Ir(cyclo[C(CHCH3)CHCHCHCH]) on N-precovered Ir(111), N coverage 3.9 nm⁻², in-plane cell area 1.03 nm²; rev-vdW-DF2; shortest bond from adsorbate Ir to surface Ir: 2.49 Å; shortest bond from adsorbate C to surface Ir: 2.22 Å; longest C-C bond length within the adsorbate: 1.53 Å; longest Ir-C bond length within the adsorbate: 2.24 Å